{"formula": "stannous chloride", "sg": "C2/m, No. 12", "case": "neutral tin interstitial, 27-atom supercell, Cl-rich conditions", "xc": "rVV10", "energy of formation [eV]": 4.9}